formula  case  method  remark  result
rhombohedral perovskite lanthanum aluminum oxide  O-site vacancy complexed with Hf on the Al site, in its lowest form at each charge  DFT-r2SCAN  rough, as the host's stress is far from linear; not checked against measurements  pressure coefficient of the transition level's height above the valence band (0/-1) 5 meV/GPa; pressure coefficient of the transition level's depth below the conduction band (0/-1) -11 meV/GPa
A-lanthanum(III) oxide  Hf on the La site complexed with Hf on the La site, in its lowest form at each charge  DFT-HSE06  depends on the cell's size; energies and stresses disagree on it; its two charges lie on unlike sites or axes; not checked against measurements  pressure coefficient of the transition level's height above the valence band (0/-2) 20 meV/GPa; pressure coefficient of the transition level's depth below the conduction band (0/-2) -15 meV/GPa
α-quartz silicon dioxide  N on the O site complexed with C on the O site, in its lowest form at each charge  DFT-r2SCAN  depends on the cell's size; not checked against measurements  pressure coefficient of the transition level's height above the valence band (+1/0) 49 meV/GPa; pressure coefficient of the transition level's depth below the conduction band (+1/0) 44 meV/GPa